According to r²SCAN+rVV10 shifted to the HSE06 gap, rhombohedral Tl4YNp3Se8 (space group R-3m) has a zero-frequency electronic refractive index of 2.79, an ε∞ of 7.81, an index of refraction at 589 nm of 3.57, a Δn (long-wavelength limit) of 0.152, a double refraction for 589 nm light of 0.902 and an energy at which direct absorption first reaches 1 per micrometre of 1.81 eV.

At the r²SCAN shifted to the HSE06 gap level, LaGeSbO6 (space group P312) shows a zero-frequency electronic refractive index of 1.87, an ε∞ of 3.50, an index of refraction at 589 nm of 1.90, a Δn (long-wavelength limit) of 0.015, a double refraction for 589 nm light of 0.016 and a νd of 48.

At the r²SCAN shifted to the HSE06 gap level, α-RbN3 (space group I4/mcm) shows a zero-frequency electronic refractive index of 1.71, an ε∞ of 2.94, an index of refraction at 589 nm of 1.75, a Δn (long-wavelength limit) of 0.370, a double refraction for 589 nm light of 0.408 and a νd of 28.

According to r²SCAN shifted to the HSE06 gap, monoclinic Sr2AmSbO6 (space group P21/c) has a zero-frequency electronic refractive index of 1.91, an ε∞ of 3.66, an index of refraction at 589 nm of 1.97, a Δn (long-wavelength limit) of 0.019, a double refraction for 589 nm light of 0.026 and a νd of 17.

According to r²SCAN shifted to the HSE06 gap, tetragonal Rb2Cu2TiS4 (space group P42/mcm) has a zero-frequency electronic refractive index of 2.26, an ε∞ of 5.12, an index of refraction at 589 nm of 2.42, a Δn (long-wavelength limit) of 0.196, a double refraction for 589 nm light of 0.260 and a νd of 9.4.

According to r²SCAN+rVV10 shifted to the HSE06 gap, HgCd3S4 (space group Pmn21) has a zero-frequency electronic refractive index of 2.40, an ε∞ of 5.75, an index of refraction at 589 nm of 2.63, a Δn (long-wavelength limit) of 0.008, a double refraction for 589 nm light of 0.039 and an energy at which direct absorption first reaches 1 per micrometre of 1.79 eV.

At the r²SCAN shifted to the HSE06 gap level, K2ZnGeO4 (space group Pca21) shows a zero-frequency electronic refractive index of 1.68, an ε∞ of 2.83, an index of refraction at 589 nm of 1.70, a Δn (long-wavelength limit) of 0.005, a double refraction for 589 nm light of 0.005 and a νd of 43.

According to r²SCAN shifted to the HSE06 gap, trigonal Li2PmCoH8 (space group P-3m1) has a zero-frequency electronic refractive index of 2.31, an ε∞ of 5.32, an index of refraction at 589 nm of 2.49, a Δn (long-wavelength limit) of 0.040, a double refraction for 589 nm light of 0.011 and an energy at which direct absorption first reaches 1 per micrometre of 2.78 eV.